First-principles data

* InSc2N3 (space group Pmmm), neutral antisite Sc on the In sublattice, 48-atom cell: r2SCAN meta-GGA average outward relaxation of the first-neighbor shell around the defect -0.050 Å, greatest distance moved by any host atom 0.069 Å
* PbSbO2I(100) (space group Cmcm), 8.6 Å film: r2SCAN meta-GGA surface energy per unit area 0.46 J/m2
* pseudo-scheelite CsO4I(001), 7.2 Å film: GGA-PBEsol E_vac − E_VBM 7.36 eV
* La2OSe2(110) (space group Cmc2_1), 12.0 Å film: r2SCAN meta-GGA surface energy per unit area 0.90 J/m2
* VRb2Cl4Br2(101) (space group I4/mmm), 11.5 Å film: HISS computed VBM–CBM gap 2.62 eV
* AlPSiS, neutral S-on-P antisite in a sheet, 48-atom cell: r2SCAN+D4 (remark: doubtful) E_vac − E_VBM 5.11 eV
* A15 IrCr3, Ir-site In, 1 in 8: TPSS (remark: doubtful: it includes the strain energy of another functional's geometry) substitution energy E_sub 1.88 eV
* GaPt2Zr2Sb (space group I-42d): r2SCAN meta-GGA computed minimum direct band gap 1.214 eV
* full-Heusler AlFeCo2, Fe-site Sb, 1 in 8: PET-OMat-S (machine-learned potential) substitution energy E_sub 1.14 eV
* Ni5Ge (space group Cmmm): r2SCAN meta-GGA cell volume per atom 10.9 Å3/atom
* niobium gallium carbide (space group R3m), neutral Ga vacancy, 28-atom cell: r2SCAN meta-GGA electronic density of states near the Fermi level (within about 0.4 eV) 0.419 states/eV per atom
* Rh2CaBaGe2 (space group P4mm), neutral antisite Rh on the Ge sublattice (site 1 of 2), 24-atom cell, from the pure elements: DFT-LDA (remark: doubtful: it includes the strain energy of another functional's geometry) formation energy E_f 2.12 eV
* AgNCO (space group P2_1/m), O-site Cl, 1 in 8: optB88-vdW (remark: doubtful: it includes the strain energy of another functional's geometry) substitution energy E_sub 0.40 eV
* Pt3Ba2, (110)-oriented film, about 7 Å thick: rev-vdW-DF2 electronic density of states near the Fermi level (within about 0.2 eV) 0.478 states/eV per atom
* Hf2Ge (space group P-62m), Ti substituting for Hf (11-fold site), 1 in 18: HSE06 hybrid DFT electronic density of states near the Fermi level (within about 0.4 eV) 0.356 states/eV per atom
* ZnCdMg2Te4 (space group R3m): HSE06 hybrid DFT lattice parameter along the a axis 4.526 Å, unit cell dimension c 44.56 Å, calculated density 4.643 g/cm3, average nearest-neighbor distance 2.754 Å, closest atom–atom distance 2.669 Å
* Ga2Ni2Ba (space group I4/mmm), neutral B in an interstitial position, 25-atom cell: HSE06 hybrid DFT electronic density of states near the Fermi level (within about 0.4 eV) 0.461 states/eV per atom
* Ag2Sr2Ge, (010)-oriented film, about 12 Å thick (on the ordered crystal's own axes), with Au for the outermost Ag: GGA-PBEsol computed VBM–CBM gap 0.00 eV
* Y2Cu3Ga2 (space group C2/m): r2SCAN+SOC cell volume per atom 17.8 Å3/atom
* Ag11CuTi4 (space group Pm-3m): MACE-MPA-0 (machine-learned potential) formation energy per atom 0.11 eV/atom
* Ag2BeSiS4 (space group I-4), Si-site B, 1 in 5: r2SCAN+SOC substitution energy E_sub 1.96 eV
* W3VS7Se (space group P3m1): HSE06+D3(BJ) electronic density of states near the Fermi level (within about 0.4 eV) 0.058 states/eV per atom, spin polarization ratio near the Fermi energy 11.63 %, largest on-site spin moment 1.113 μB
* Pd2YSb, (11-20)-oriented film, about 11 Å thick (on the ordered crystal's own axes), with Ni for the outermost Pd: GGA-PBEsol work function φ 3.94 eV
* Ni4PdSc (space group F-43m), Sc-site Zr, 1 in 4: GGA-PBEsol substitution energy E_sub -0.37 eV
* ZnNi2RhSc4 (space group R-3m), Rh-site Ru, 1 in 4: DFT-LDA electronic density of states near the Fermi level (within about 0.4 eV) 0.682 states/eV per atom
* SnZrS4 (space group C2/c), isolated sheet, 1 layer: rev-vdW-DF2 cleaving energy 0.29 J/m2
* Ga2MgTe4 (space group I-4), Te-site Sb, 1 in 20: r2SCAN meta-GGA lattice parameter along the a axis 6.213 Å, unit cell dimension c 11.82 Å, ⟨d⟩ from the doped site to its 3 NNs 2.691 Å, per-atom volume change ΔV/V0 -0.230 %
* IGZO (space group R3m), Ga-site Na, 1 in 4: r2SCAN meta-GGA net magnetic moment of the simulation cell (spin only) 2 μB, largest on-site spin moment 0.268 μB
* ordered In2Se0.75S0.25 (space group Cm): PET-MAD-S 1.6 (machine-learned potential) highest Γ-point phonon frequency of the simulation cell 170.5 cm-1, ΔH_mix relative to In2Se (Cmcm) and In2S (Cmcm) 2.526 meV per atom
* Pt7Zn2 (space group P-31m): DFT-LDA electronic density of states near the Fermi level (within about 0.4 eV) 0.727 states/eV per atom
* In2AgCuSb2S8 (space group Imm2): GGA-PBEsol computed VBM–CBM gap 0.00 eV
* CrB-type nickel monoboride: HSEsol electronic density of states near the Fermi level (within about 0.4 eV) 0.185 states/eV per atom